With r2SCAN, we obtain for a dilute Sn solute in PtSi2 in Pnnm a solution energy of Sn of 0.60 eV, a solution energy of Sn referenced to its chemical potential at saturation of 0.60 eV and a Sn-induced volume change per dopant atom of 9.1 Å3. With r2SCAN, we obtain for a dilute Sn dopant in orthorhombic NbSi in Cmcm, orthorhombic a solution energy of Sn of 1.99 eV, a solution energy of Sn referenced to its chemical potential at saturation of 1.99 eV and a Sn-induced volume change per dopant atom of 10.9 Å3.